Simulation summary

* BaSe (space group Fm-3m), keeping the BaTe lattice: PBE total (electronic + ionic) dielectric constant 29.4
* Sr₂HfSnO₆ (space group C2/m), external pressure of 8 GPa: PBEsol total (electronic + ionic) dielectric constant 18.8
* ordered Mg₀.₅Zn₀.₅O (space group R3m), -1.5% biaxial strain parallel to (0001): PBE total (electronic + ionic) dielectric constant 7.6
* TiSiN₂O (space group P2₁): PBE total (electronic + ionic) dielectric constant 9.2
* diamond (C), under uniaxial strain of +4.5% in the [001] direction: PBE total (electronic + ionic) dielectric constant 5.9 [experimental value: unstrained C (diamond, Fd-3m): static permittivity 5.7 (dc)]
* CdZn4SSe4 (space group Imm2): PBEsol (remark: doubtful) total (electronic + ionic) dielectric constant 10.3
* K2NaAlF6 (space group Fm-3m), +1% biaxial strain in the (111) plane: r²SCAN total (electronic + ionic) dielectric constant 6.3
* beta-Si₃N₄ (space group P6₃/m): PBEsol total (electronic + ionic) dielectric constant 8.1 [experimental value: static permittivity 7.9 (β, ceramic, 298 K)]
* ordered Sn₀.₂Si₀.₈C (space group I-4m2), [100], [001] shear strain component = +3.6%: PBE (remark: doubtful) total (electronic + ionic) dielectric constant 11.3
* HfSi4C5 (space group I-4): r²SCAN total (electronic + ionic) dielectric constant 12.7
* BiTeCl (space group P6₃mc): PBE+D3(BJ) (remark: doubtful) total (electronic + ionic) dielectric constant 23.9
* AlP (space group P6₃mc), external pressure of 10 GPa: LDA total (electronic + ionic) dielectric constant 10.3 [experimental value: AlP (zincblende, F-43m) at ambient pressure: static permittivity 9.8 (298 K)]
* LaScO3 (space group P3m1): PBE total (electronic + ionic) dielectric constant 25.7 [experimental value: LaScO3 (Pnma): static permittivity 30 (298 K)]
* spinel Mg₂SiO₄: PBEsol total (electronic + ionic) dielectric constant 7.8 [experimental value: Mg2SiO4 (forsterite, Pnma): static permittivity 6 (at 1 MHz, substrate ceramic)]
* O1-NiO₂ (space group P-3m1): PBE+D3(BJ) (remark: doubtful) total (electronic + ionic) dielectric constant 15.6
* CsBr₂F (space group P4/mmm): LDA total (electronic + ionic) dielectric constant 36.0
* ZrO₂ (space group P3₁21): PBEsol total (electronic + ionic) dielectric constant 5.4 [experimental value: ZrO2 (phase not stated): static permittivity 25]
* ordered Ga₀.₅In₀.₅BN₂ (space group Cm): PBEsol total (electronic + ionic) dielectric constant 13.9
* CsCl-type RbBr (space group Pm-3m): PBEsol total (electronic + ionic) dielectric constant 7.8 [experimental value: RbBr (NaCl structure, Fm-3m): static permittivity 4.85 (309 K, at 1 MHz)]
* ordered Mg₀.₇₅Zn₀.₂₅O (space group Pm-3m), external pressure of 20 GPa: PBEsol total (electronic + ionic) dielectric constant 9.4
* ordered Mg₀.₅Zn₀.₅F₂ (space group Cmmm), [010], [001] shear strain component = +1.5%: PBE total (electronic + ionic) dielectric constant 6.6
* SnO (space group Pmn2₁), biaxially strained by +1% in the (010) plane, cell otherwise fixed: PBE+D3(BJ) total (electronic + ionic) dielectric constant 14.4 [experimental value: unstrained SnO (tP4, P4/nmm): static permittivity 9.72]
* Ba2PCl (space group R-3m), +1.6% uniaxial strain along [11-20]: PBEsol (remark: doubtful) total (electronic + ionic) dielectric constant 17.1
* La2Si2O7 (space group P21/m), +1.5% biaxial strain in the (001) plane: r²SCAN total (electronic + ionic) dielectric constant 11.3